Simulation summary

RuCl(CO)2 on the Al-terminated (100) surface of RuAl was studied in rev-vdW-DF2, where its shortest bond from adsorbate Ru to surface Al equals 2.43 Å, its shortest bond from adsorbate Ru to surface Ru equals 3.04 Å, its shortest bond from adsorbate Cl to surface Al equals 2.25 Å, its Ru-C bond length within the adsorbate equals 1.89 Å, its C-O bond length within the adsorbate equals 1.17 Å and its Ru-Cl bond length within the adsorbate equals 2.66 Å.